Computed values

According to rev-vdW-DF2, solid Ga(C6H14NS)2Cl (C6H14NS has SMILES CN(C)CC(C)(C)[S-]) (molecular crystal, space group P212121, 4 formula units per primitive cell, hypothetical packing copied from the In analogue) (remark: this method missed its lab check on differences between like compounds; this functional's sublimation energies depend on the pseudopotentials) has a static energy of sublimation ΔE<sub>sub</sub>, phonons and molecular vibrations excluded of 128.8 kJ mol⁻¹, an enthalpy of sublimation at 298 K, estimated as the static sublimation energy minus 2RT of 123.8 kJ mol⁻¹, an intermolecular cohesive energy (molecules fixed in their crystal conformation) of 134.3 kJ mol⁻¹ and a molecular relaxation energy (gas-phase minimum minus isolated molecule at its crystal geometry) of -5.5 kJ mol⁻¹.
At the CCSD(T)//ωB97X-D3(BJ) level, the gas-phase dissociative ionization e⁻ + TiCl3I → TiCl3 + I⁺ + 2 e⁻ (remark: not checked against measurements; some of this molecule's thresholds have a large triples correction; includes a large, rough spin-orbit shift) shows a 0 K thermochemical limit for the reaction of 12.74 eV.
At the r²SCAN+rVV10 on rescaled PBEsol geometries level, the B step (close-packed, with a triangular microfacet) on the (111) surface of NiSi2 (fluorite structure, unreconstructed, terrace ending in a whole Si-Ni-Si layer, one layer high, from the vicinal (331) surface with terraces 7.7 Å wide, second lowest-energy edge termination in PBEsol at midway chemical potentials, whose least coordinated atom is Ni with 4 neighbours, with 1 fewer Si atom per period than the crystal and its terraces would have) (remark: such dipoles came out smaller than the few measured ones) shows a dipole moment per step-edge period μ<sub>step</sub> (positive for a work function decrease) of -0.095 D.
According to harmonic transition-state theory on rev-vdW-DF2, the dissociation of adsorbed CH<sub>3</sub>C(O)<sub>2</sub>CHC(CH<sub>3</sub>)O into adsorbed acetylacetonate and adsorbed O on Ru(10-15) (acac: acetylacetonate) (remark: this method missed its lab check on barriers) has a decadic logarithm of the forward rate coefficient in s⁻¹ at 200 °C of 8.3, a decadic logarithm of the forward rate coefficient in s⁻¹ at 300 °C of 9.2, a decadic logarithm of the forward rate coefficient in s⁻¹ at 400 °C of 9.9 and a log10 of the backward rate constant in site⁻¹ s⁻¹ at 300 °C and unit coverages of -0.4.
According to HSE06-D3(BJ)//r²SCAN+rVV10, the reaction Ge2H6(g) → GeH3* + GeH3* (dissociative adsorption; the two halves go to facing atoms of two dimer rows) at whichever two nearby dimer atoms give the lowest path (bare Ge and bare Ge) on clean Si(001)-2×1, with its top two layers of Ge (2.36 nm² cell) (remark: not checked against measurements) has an energy of adsorption before reaction, with negative values for bound states of -0.80 eV, an energy change on going from the separated reactants to the product of -1.58 eV and a ΔE<sub>rxn</sub> from the separated reactants to the product, at the most favourable site found of -2.15 eV.
At the r²SCAN+rVV10 level, the reaction O-H* + RuCpEt(CO)2 → O-RuEt(CO)2* + CpH (RuCpEt(CO)2 = dicarbonyl(cyclopentadienyl)(ethyl)ruthenium) at a full inhibitor layer of (dimethylamino)trimethylsilane (bound by SiMe3(NMe2) + H* → SiC3H9* + C2H7N; 2.8 per nm²), less one molecule per cell, on a-SiO<sub>2</sub> (4.1 OH/nm²) (slab cell with a surface area of 1.45 nm²) (remark: one patch of a glass that a learned potential made; the slab has a lower form) shows a d(H–C) of the reacting pair at the TS of 1.33 Å, a d(Ru–O) of the reacting pair at the TS of 2.16 Å, a d(O–H) of the reacting pair at the TS of 1.30 Å, a shortest reacting Ru–C bond distance in the transition-state structure, of 5 of 2.47 Å and a longest of 5 reacting Ru–C distances in the TS geometry of 3.20 Å.
According to HSE06 on r²SCAN geometries, an O atom (bonded to 3 In and 1 Zn; 1.92 Å from the defect) at interstitial H (charge -1; as a hydroxyl; nearest metals Zn at 2.3 Å, Zn at 2.4 Å, In at 2.7 Å, In at 2.7 Å and In at 3.1 Å) in amorphous In-Ga-Zn oxide (In:Ga:Zn = 5:1:6) (remark: such values missed their lab check; a learned potential made the glass; metals trap two of the electrons, and in HSE06 such forms are almost never as stable as charge +1; includes a lasting rearrangement of the glass; the sign means little, as η is near 1) has a C_Q (e²qQ/h) of ¹⁷O of 2.54 MHz.
According to optB88-vdW//r²SCAN+rVV10, the reaction Ru(EtCp)2 → Ru(EtCp)* + EtCp* (Ru(EtCp)2 = bis(ethylcyclopentadienyl)ruthenium) on pristine (100) surface of TiN (slab cell with a surface area of 1.16 nm²) (remark: r2SCAN+rVV10 missed its lab check on barriers; a structure isn't fully relaxed; its electronic state is in doubt) has an activation barrier from the adsorbed state of 2.03 eV.
According to LDA on PBEsol geometries, randomly distributed substitutional Si on W sites in WSi<sub>2</sub> (tungsten disilicide) in I4/mmm, No. 139 (concentration 37% on the tungsten sublattice, 12.2 per 100 sites overall) (remark: the lattice partly rebuilt itself on relaxing) has a N(E<sub>F</sub>) of 0.31 states/(eV atom).
At the B2GP-PLYP-D3(BJ)//ωB97X-D3(BJ) level, the gas-phase dissociative ionization e⁻ + GeH3(NHMe) → GeH2(NHMe)⁺ + H + 2 e⁻ (remark: not checked against measurements) shows a 0 K thermochemical limit for the reaction of 9.86 eV.
According to one-shot HSE06 on r²SCAN+rVV10 orbitals and geometries, a vacuum-separated HfO<sub>2</sub> (110) slab containing 8 cation planes and constructed from the non-centrosymmetric orthorhombic structure (space group Pca2_1) (polar axis ∥ c, double-sided H<sub>2</sub>O adsorption at 2 per 36 Å² per face) (remark: the same calculation in r2SCAN+rVV10 missed its lab check) has a surface energy per unit area (mean of both faces, relative to the crystal and free H2O at 0 K) of 0.07 J/m² and an energy of adsorption on the initially bare film, per H<sub>2</sub>O (negative when energetically favoured) of -1.819 eV.
At the B2GP-PLYP-D3(BJ)//ωB97X-D3(BJ) level, the gas-phase dissociative ionization e⁻ + ZnCl(OPh) → Zn(OPh) + Cl⁺ + 2 e⁻ (remark: not checked against measurements) shows a 0 K thermochemical limit for the reaction of 17.25 eV.
At the DFT-r2SCAN level, an O atom (bonded to 1 In, 1 Ga and 2 Zn; 3.30 Å from the defect) at interstitial H (charge -1; as H on metal; nearest metals Ga at 1.7 Å, Zn at 1.7 Å, Zn at 3.4 Å, In at 3.6 Å and Zn at 3.6 Å) in underdense amorphous InGaZnO<sub>4</sub> of density 4.75 g/cm³ (remark: such values missed their lab check; a learned potential made the glass; usually not the lowest form at this charge; the sign means little, as η is near 1) shows a C_Q (e²qQ/h) of ¹⁷O of -3.13 MHz and a quadrupolar asymmetry parameter η<sub>Q</sub> of 0.99.
At the r²SCAN with HSE06 band edges + a polaron self-interaction correction level, Si-site La in zircon-type ZrSiO<sub>4</sub> (remark: a charge may not be stable; this method missed its lab check on levels) shows a ZPL position for electron capture by a center of charge 0 of 4.27 eV, a Franck–Condon shift for electron capture at charge 0 of 1.00 eV, a mean energy of the phonons coupled to electron capture by a center of charge 0 of 66 meV, a S (Huang–Rhys, lower bound) for e⁻ capture at q = 0 of 15.3, a classical barrier height E<sub>b</sub> for radiationless electron capture at defect charge 0 of 2.65 eV and a full width at half maximum of the emission band at 300 K for electron capture at charge 0 of 0.65 eV.
At the rev-vdW-DF2//r²SCAN+rVV10 level, the reaction Al* + 3 F* + 2 CH4(g) → AlF(CH3)2(g) + 2 HF(g) at the added Al atom (originally bonded to 5 F) on α-AlF<sub>3</sub>(01-12) carrying one AlF<sub>3</sub> adspecies (A = 1.92 nm² per surface cell) (remark: r2SCAN+rVV10 missed its lab check on which materials etch) shows a ΔE<sub>rxn</sub> per atom removed (overall reaction) of 6.48 eV.
According to DFT-HSE06, interstitial O in amorphous In-Ga-Zn oxide (In:Ga:Zn = 5:1:3) (at a site where it rests at charge 0 as a peroxide ion, with O bonded to Ga at 1.92 Å, In at 2.46 Å, In at 2.61 Å, and O bonded to Zn at 2.11 Å, In at 2.15 Å) (remark: a learned potential made the glass; not checked against measurements, and a related check on crystals missed; one site in one model) has an ε(0/2-) − E<sub>v</sub> of 1.30 eV.